crystal  space group  case  experiment  functional  result
21R-SiC  -  +3% uniaxial strain along [0001]  unstrained SiC (21R, R3m): a = 3.08, c = 52.89 Å; unstrained SiC (phase not stated): density 3.21 g/cm³ (300 K)  PBEsol  cell length a 3.073 Å; length of lattice vector c 54.48 Å; volumetric mass density 3.138 g/cc; ⟨d_NN⟩ 1.893 Å; d_min(Si–first shell) 1.893 Å; first-shell Si bond distance (max.) 1.938 Å
tetragonal Ru2Si3  -  +1.5% biaxial strain in the (001) plane  unstrained Ru2Si3 (tetragonal, P-4c2): a = 5.52 Å, density 6.96 g/cm³ (300 K)  PBEsol  cell length a 5.633 Å; length of lattice vector c 8.741 Å; volumetric mass density 6.858 g/cc; ⟨d_NN⟩ 2.335 Å; d_min(Si–first shell) 2.311 Å; first-shell Si bond distance (max.) 2.441 Å
NaCuH2O2  C2  -  -  PBEsol  cell length a 6.810 Å; lattice constant b 5.728 Å; length of lattice vector c 3.456 Å; volumetric mass density 3.085 g/cc; ⟨d_NN⟩ 1.351 Å; conventional-cell β 105.7 degrees
orthorhombic BaO2  Cmcm, orthorhombic  -  BaO2 (tetragonal, I4/mmm): density 5.43 g/cm³  PBEsol  cell length a 5.937 Å; length of lattice vector c 5.221 Å; volumetric mass density 4.554 g/cc; ⟨d_NN⟩ 1.869 Å
Ge7Si  P3m1  +1% biaxial strain in the (0001) plane  -  PBEsol  cell length a 4.030 Å; length of lattice vector c 13.03 Å; volumetric mass density 4.861 g/cc; ⟨d_NN⟩ 2.445 Å; d_min(Si–first shell) 2.401 Å; first-shell Si bond distance (max.) 2.447 Å
TiCo2Cu  P3m1  -  -  PBEsol  cell length a 2.540 Å; length of lattice vector c 8.485 Å; volumetric mass density 8.031 g/cc; ⟨d_NN⟩ 2.462 Å
tetragonal Mn2SeO6  P42/mnm, tetragonal  -  -  PBE+U  cell length a 4.695 Å; length of lattice vector c 8.728 Å
tetragonal TaNbGa6  P4/mmm, tetragonal  -  -  r2SCAN  cell length a 3.790 Å; length of lattice vector c 8.690 Å; volumetric mass density 9.211 g/cc; ⟨d_NN⟩ 2.680 Å; d_min(Ta–first shell) 2.680 Å; first-shell Ta bond distance (max.) 2.879 Å
rhombohedral WMoZn12  R-3m, rhombohedral  -4.5% biaxial strain in the (0001) plane  -  PBE  cell length a 5.195 Å; length of lattice vector c 27.30 Å; volumetric mass density 8.308 g/cc; ⟨d_NN⟩ 2.596 Å; d_min(Mo–first shell) 2.598 Å; first-shell Mo bond distance (max.) 2.724 Å
Sr6SiGeO2  Pmma  -  -  PBE  cell length a 10.17 Å; lattice constant b 7.165 Å; length of lattice vector c 7.204 Å; volumetric mass density 4.164 g/cc; ⟨d_NN⟩ 2.689 Å; d_min(Ge–first shell) 3.165 Å
VS2  -  2D slab  -  LDA  cell length a 3.089 Å; ⟨d_NN⟩ 2.309 Å; thickness between the outermost atoms 2.934 Å; d_min(S–first shell) 2.309 Å; first-shell S bond distance (max.) 2.309 Å
δ-MoN  P63mc, hexagonal  -0.5% uniaxial strain along [0001]  unstrained MoN (hexagonal): density 9.2 g/cm³ (298 K); unstrained MoN (hexagonal, N superlattice, P63mc): a = 5.725, c = 5.608 Å  PBE  cell length a 5.748 Å; length of lattice vector c 5.638 Å; volumetric mass density 9.057 g/cc; ⟨d_NN⟩ 2.146 Å; d_min(Mo–first shell) 2.132 Å; first-shell Mo bond distance (max.) 2.220 Å
trigonal Al2PAs  P3m1, trigonal  -  -  PBE  cell length a 3.964 Å; length of lattice vector c 13.02 Å; volumetric mass density 2.995 g/cc; ⟨d_NN⟩ 2.417 Å; d_min(P–first shell) 2.393 Å; first-shell P bond distance (max.) 2.413 Å
trigonal Sn2Ge3Si3  P3m1, trigonal  at 8 GPa  -  PBEsol  cell length a 3.944 Å; length of lattice vector c 13.10 Å; volumetric mass density 5.080 g/cc; ⟨d_NN⟩ 2.404 Å; d_min(Si–first shell) 2.338 Å; first-shell Si bond distance (max.) 2.520 Å
V  Im-3m  at 10 GPa  V (Im-3m) at ambient pressure: a = 3.039 Å (293 K); V (cubic, Im-3m) at ambient pressure: density 6110 kg/m³ (298 K)  PBEsol  cell length a 2.914 Å; volumetric mass density 6.836 g/cc; ⟨d_NN⟩ 2.524 Å; d_min(V–first shell) 2.524 Å; first-shell V bond distance (max.) 2.524 Å; (V − V_0)/V_0 -4.559 %
TiSSe  -  2D slab  -  r2SCAN  cell length a 3.487 Å; lattice constant b 6.046 Å; ⟨d_NN⟩ 2.459 Å; thickness between the outermost atoms 3.100 Å; d_min(Se–first shell) 2.557 Å; first-shell Se bond distance (max.) 2.570 Å